Simulation summary

crystal  symmetry  system  method  remark  result
the gas-phase dissociative electron attachment e⁻ + Si2H4 → Si2H3⁻ + H  -  parent molecule: disilene  PBE0-D3(BJ)//ωB97X-D3(BJ)  not checked against measurements  reaction threshold energy from thermochemistry at 0 K 1.12 eV
graphite(0001)  -  one impact of a neutral 14 eV Ar atom, incident at 45° from the normal, on a line that passes 1.90 Å from C at the top and 1.47 Å from C at the top, slab at 0 K, at the moment of the greatest force on the projectile  r2SCAN+rVV10 on r2SCAN geometries  not checked against measurements; one trajectory, not a mean  potential energy with respect to the substrate at rest and the projectile at infinite separation 5.02 eV
silicon(IV) oxide (SiO2)  -  Si PKA, α-quartz phase, primary knock-on atom with 4 bonds to O, 180 atoms, T = 0 K, initial velocity along [0.5 0.5 -1 -0.51] at 36° to one of its bond vectors, aimed 0.7 Å off the O atom 3.4 Å ahead  r2SCAN molecular dynamics  -  maximum PKA displacement at a recoil energy of 11.9 eV 0.89 Å; maximum PKA displacement at a recoil energy of 17.2 eV 1.27 Å; maximum PKA displacement at a recoil energy of 20.6 eV 1.65 Å; maximum PKA displacement at a recoil energy of 24.8 eV 2.11 Å; maximum PKA displacement at a recoil energy of 29.7 eV 2.43 Å; maximum PKA displacement at a recoil energy of 35.7 eV 3.07 Å
gallium mononitride (GaN)  P6_3mc  perfect 1/3⟨11-20⟩ basal screw dislocation, Burgers vector 1/3⟨11-20⟩, line along ⟨11-20⟩, core structure: glide set, reconstructed with a double period, dipole array with cores 16 Å apart  HSE06 on r2SCAN geometries  not checked against measurements  total dislocation energy per unit length, core plus elastic 1.599 eV/Å